Simulation summary

Calculations on the (11-20) face of rhombohedral VSnO2 in R-3m, #166 (4.6 Å thick) with r2SCAN yield a density of states within about 0.2 eV of the Fermi level of 0.399 states/eV per atom, a spin polarisation near the Fermi level of 71.69 % and a largest spin moment on one atom of 1.671 μB. With r2SCAN+SOC, we obtain for the (10-10) surface of TiPd7Cu4 in P-3m1 (7.4 Å film) a density of states within about 0.2 eV of the Fermi level of 0.507 states/eV per atom. Calculations on a (10-10) film of Ca2Au6Sb (around 11 Å in thickness, indices relative to the ordered structure's axes, outermost Au exchanged for Ag) with HSE06 yield a density of states within about 0.2 eV of the Fermi level of 0.353 states/eV per atom. With OFR2, we obtain for tetragonal Ta2Cr in I4/mmm, #139 a density of states within about 0.2 eV of the Fermi level of 1.170 states/eV per atom and a mean Fermi velocity of 3.661 10⁵ m/s. Calculations on the (001) face of monoclinic FeAs4 in C2/m, #12 (9.3 Å thick) with r2SCAN yield a density of states within about 0.2 eV of the Fermi level of 0.480 states/eV per atom. With PBEsol, we obtain for a (0001) film of Ni2AgIn2 (around 10 Å in thickness, indices relative to the ordered structure's axes, outermost In exchanged for Pd) a density of states within about 0.2 eV of the Fermi level of 0.598 states/eV per atom. Calculations on the (100) face of monoclinic Ag4In5 in C2/m, #12 (10.0 Å thick) with HSE06 (remark: doubtful) yield a density of states within about 0.2 eV of the Fermi level of 0.250 states/eV per atom. Calculations on the (100) surface of IrB2 in Pmmn (4.7 Å film) with PBEsol yield a density of states within about 0.2 eV of the Fermi level of 0.364 states/eV per atom. With r2SCAN, we obtain for the (101) surface of Pd3Al in I4/mcm (8.9 Å film) a density of states within about 0.2 eV of the Fermi level of 0.383 states/eV per atom. Calculations on the (010) surface of Hf2NiGeSi in C2/m (7.7 Å film) with BEEF-vdW yield a density of states within about 0.2 eV of the Fermi level of 0.776 states/eV per atom. With PBEsol+SOC, we obtain for the (010) face of orthorhombic MnFe3Co2 in Cmmm, #65 (6.0 Å thick) a density of states within about 0.2 eV of the Fermi level of 1.187 states/eV per atom, a largest spin moment on one atom of 2.746 μB and a largest orbital moment on one atom, in size of 0.068 μB. Calculations on the (100) surface of Nb2Si in I4/mcm (9.2 Å film) with r2SCAN yield a density of states within about 0.2 eV of the Fermi level of 0.779 states/eV per atom. With HSE06, we obtain for the (100) face of tetragonal Sc2Ti2Sn2O in I4/mmm, #139 (8.2 Å thick) a density of states within about 0.2 eV of the Fermi level of 0.741 states/eV per atom. Calculations on orthorhombic HfTi2Se in Cmcm, #63 with MS-PBEl yield a density of states within about 0.2 eV of the Fermi level of 0.671 states/eV per atom. With PBEsol, we obtain for the (11-20) face of trigonal Ba2In6Sn in P-3m1, #164 (13.5 Å thick) a density of states within about 0.2 eV of the Fermi level of 0.433 states/eV per atom. Calculations on tetragonal RuZn4 in I4/m, #87 with r2SCAN yield a density of states within about 0.2 eV of the Fermi level of 0.341 states/eV per atom.